DFT-r2SCAN predicts that substitutional Mn on the Sc site (MnSc) in scandium trialuminide (Al3Sc) (Pm-3m, no. 221) (remark: not checked against measurements) has a formation energy above that of the most favorable Mn site, at the Al-rich extreme where the formation energy of a native defect falls to zero of 0.00 eV, a formation energy above that of the most favorable Mn site, at the Sc-rich extreme where the formation energy of a native defect falls to zero of 2.25 eV and a formation energy relative to the most stable Mn site, at the midpoint of the chemical potential range of 0.52 eV.